Calculated properties

## short-circuited TiN(111)/Hf0.5Zr0.5O2(001)/TiN(111) capacitor with a polar Pca2_1 film and N-terminated electrodes, 8 cation planes thick, ordered alloy, rock-salt TiN strained to fit the film, abrupt single-domain model, polarization counted from cubic fluorite, with 1 O added for each outermost cation at its top interface, polarized away from the top interface
PBEsol with a finer k-mesh on r2SCAN+rVV10 geometries results
remark: not checked against measurements; an electrode reconstructed; an electrode reconstructed in the reference capacitor; includes any change in the interface's reconstruction
energy change from the stoichiometric interface (relative to O2 at 0 K, uncorrected): -2.47 eV per O added

## shorted Hf0.5Zr0.5O2-based FeCAP (Pca21 phase, (111) orientation) with Pt(111) electrodes, 6 cation planes thick, ordered alloy, fcc Pt strained to fit the film, abrupt single-domain model, polarization counted from cubic fluorite, with 1 O added for each outermost cation at its top interface, polarized toward the top interface
RPBE on r2SCAN+rVV10 geometries results
remark: not checked against measurements; an electrode reconstructed; an energy is sensitive to the k-mesh; an electrode reconstructed in the reference capacitor; includes any change in the interface's reconstruction
energy change from the stoichiometric interface (relative to O2 at 0 K, uncorrected): -0.37 eV per O added

## short-circuited IrO2(100)/Hf0.5Zr0.5O2(001)/IrO2(100) capacitor with a polar Pca2_1 film and O-terminated electrodes, 8 cation planes thick, ordered alloy, rutile IrO2 strained to fit the film, abrupt single-domain model, polarization counted from cubic fluorite, with 1/2 O added for each outermost cation at its top interface, polarized toward the top interface, reached by spontaneous reversal from the opposite polarity
LDA on r2SCAN+rVV10 geometries results
remark: not checked against measurements; the reference film became distorted at an interface; includes any change in the interface's reconstruction
energy change from the stoichiometric interface (relative to O2 at 0 K, uncorrected, with the stoichiometric capacitor polarized the opposite way): -0.69 eV per O added

## short-circuited RuO2(100)/Hf0.5Zr0.5O2(001)/RuO2(100) capacitor with a polar Pca2_1 film and O-terminated electrodes, 8 cation planes thick, ordered alloy, rutile RuO2 strained to fit the film, abrupt single-domain model, polarization counted from cubic fluorite, with 1 O added for each outermost cation at its top interface, polarized toward the top interface
LDA on r2SCAN+rVV10 geometries results
remark: not checked against measurements; an energy is sensitive to spin; the reference film became distorted at an interface; includes any change in the interface's reconstruction
energy change from the stoichiometric interface (relative to O2 at 0 K, uncorrected): -0.59 eV per O added